Simulation summary

Crystal, Space group, System, observed, Theory, Result
CdO, Fm-3m, -, "a = 4.695 Å (cubic), density 8.15 g/cm³ (rock-salt)", PBEsol, lattice parameter a 4.707 Å; D_calc 8.179 g/cm^3; average nearest-neighbor distance ⟨d_NN⟩ 2.353 Å; mean Cd–neighbor distance (6 nearest neighbors) 2.353 Å
Ba2LaSbO6, R-3, "Mg-for-La substitution, 1 out of 4", -, PBEsol, lattice parameter a 6.036 Å; c-axis length 14.64 Å; average of the 6 shortest interatomic distances from the doping site 2.200 Å; relative change in mean atomic volume -3.137 %
zinc-blende InP, F-43m, -, "a = 5.869 Å (cubic), density 4.81 g/cm³ (cubic, 300 K)", PBEsol, lattice parameter a 5.870 Å; D_calc 4.789 g/cm^3; average nearest-neighbor distance ⟨d_NN⟩ 2.542 Å; shortest nearest-neighbor distance 2.542 Å
TiTaC2, R-3m, -, -, PBE, lattice parameter a 3.122 Å; c-axis length 15.24 Å; D_calc 9.795 g/cm^3; average nearest-neighbor distance ⟨d_NN⟩ 2.199 Å; shortest nearest-neighbor distance 2.194 Å
ordered KMg0.5Zn0.5F3, I4/mmm, -, -, PBE, lattice parameter a 5.783 Å; c-axis length 8.177 Å
NbWTe4, P-6m2, "I substituting for Te (next to 3 W), 25% I", -, rev-vdW-DF2, lattice parameter a 3.615 Å; c-axis length 13.72 Å; average of the 3 shortest interatomic distances from the doping site 2.822 Å; relative change in mean atomic volume -0.439 %
Cd2HgS3, Cm, "Sb substituting for S (next to 2 Cd and 2 Hg), 1 in 15", -, PBE, lattice parameter a 7.351 Å; b lattice parameter 12.64 Å; c-axis length 4.217 Å; average of the 4 shortest interatomic distances from the doping site 2.743 Å; relative change in mean atomic volume 2.111 %
TiVZn6, P4/mmm, -, -, PBE, lattice parameter a 3.866 Å; c-axis length 7.738 Å; D_calc 7.051 g/cm^3; average nearest-neighbor distance ⟨d_NN⟩ 2.711 Å; mean Ti–neighbor distance (12 nearest neighbors) 2.756 Å